Computed values

Compound & Space group & Theory & ρ [g/cc] & Mean NN distance [angstrom] & Lattice constant a [angstrom] & As-site bond length averaged over the 8 nearest neighbours [angstrom] \\
\hline
barium gold arsenide Ba₂AuAs & Fm-3m, No. 225 & HSE06 & 7.105 & 3.462 & 7.995 & 3.462 \\